First-principles data

* MgMn6Ga3As3 in P-6m2, +2.4% biaxial strain in the (0001) plane, other dimensions held: PBE mean distance to the nearest neighbour 2.584 Å, shortest distance from Mn to its first shell of neighbours 2.551 Å, longest distance from Mn to its first shell of neighbours 2.699 Å
* NbScSr2O6 in P4/mmm, on the lattice of Ca2ScNbO6: PBE mean distance to the nearest neighbour 2.127 Å, mean distance from the Sr site to its 4 nearest neighbours 2.704 Å
* ReTiS2Se2 in Pm, +2% biaxial strain in the (001) plane, other dimensions held: PBE+D3(BJ) mean distance to the nearest neighbour 2.447 Å, shortest distance from Ti to its first shell of neighbours 2.397 Å, longest distance from Ti to its first shell of neighbours 2.567 Å
* Pd6GeSi2 in P-62m, +3% biaxial strain in the (0001) plane, other dimensions held: r²SCAN mean distance to the nearest neighbour 2.522 Å, shortest distance from Si to its first shell of neighbours 2.446 Å, longest distance from Si to its first shell of neighbours 2.727 Å
* Ru5NbAl4 in P4/m, +4.5% shear strain between [110] and [001]: PBEsol mean distance to the nearest neighbour 2.550 Å, shortest distance from Al to its first shell of neighbours 2.537 Å, longest distance from Al to its first shell of neighbours 2.670 Å
* ZrHfC2 in R-3m, +2% biaxial strain in the (0001) plane, other dimensions held: PBEsol mean distance to the nearest neighbour 2.345 Å, shortest distance from C to its first shell of neighbours 2.339 Å, longest distance from C to its first shell of neighbours 2.361 Å
* Bi2ZnO6 in Pmn21, +2.4% uniaxial strain along [010], other dimensions held: PBE mean distance to the nearest neighbour 2.095 Å, shortest distance from Bi to its first shell of neighbours 2.121 Å, longest distance from Bi to its first shell of neighbours 2.236 Å
* ZnCu in Pm-3m, on the lattice of AuZn: PBEsol mean distance to the nearest neighbour 2.709 Å, mean distance from the Cu site to its 8 nearest neighbours 2.709 Å
* PbTiO3 in Pm-3m, on the lattice of PbHfO3: PBE mean distance to the nearest neighbour 2.249 Å, mean distance from the Ti site to its 6 nearest neighbours 2.077 Å
* ScCsBr3 in P63/mmc, on the lattice of CsTiBr3: PBEsol mean distance to the nearest neighbour 2.880 Å, mean distance from the Sc site to its 8 nearest neighbours 2.745 Å
* Zn5Pt5Li2 in Cmm2, -1.5% biaxial strain in the (001) plane, other dimensions held: PBEsol mean distance to the nearest neighbour 2.528 Å, shortest distance from Pt to its first shell of neighbours 2.475 Å, longest distance from Pt to its first shell of neighbours 3.123 Å
* AgGeF6 in P-1, on the lattice of AgSnF6: PBEsol mean distance to the nearest neighbour 1.860 Å, mean distance from the Ge site to its 6 nearest neighbours 1.830 Å